DFT results

| Crystal | Space group | Case | Functional | Remark | Result |
|---|---|---|---|---|---|
| CaLa₂SiN | P4/mmm | - | PET-MAD-S 1.6 (machine-learned potential) | - | volume 24.0 Å³ per atom |
| In₃AlAs₄ | R3m | - | PET-MAD-S 1.6 (machine-learned potential) | - | formation energy -0.42 eV per atom |
| Ta₃MoN₄ | P-6m2 | - | PBEsol | without LO-TO splitting | highest zone-center phonon 626 cm⁻¹ |
| WPt₂Cu | Pmmm | - | PET-MAD-S 1.6 (machine-learned potential) | - | formation energy -0.25 eV per atom |
| ZrIr₂Zn | P4/mmm | biaxially strained by +1.5% in the (110) plane, cell otherwise fixed | HSE06 | - | density of states within about 0.2 eV of the Fermi level 0.174 states/eV per atom; mean Fermi velocity 5.499 10⁵ m/s; energy relative to the unstrained cell 11.08 meV/atom; mean in-plane stress, positive in tension 7.306 GPa |
| SnSi₆C₇ | I-4m2 | - | PBEsol | - | elastic Debye temperature 941.0 K |
| Y2NBi | P4/nmm | +2% biaxial strain in the (110) plane | r²SCAN | without LO-TO splitting | highest zone-center phonon 492 cm⁻¹ |
| rhombohedral molybdenum(IV) sulfide | - | uniaxially strained by +2% along [1-100] | GFN1-xTB (tight binding) | doubtful: it relaxed to a cell whose proportions differ from the given one's by over 8% | energy relative to the unstrained cell 2.875 meV/atom; uniaxial stress, positive in tension 2.555 GPa |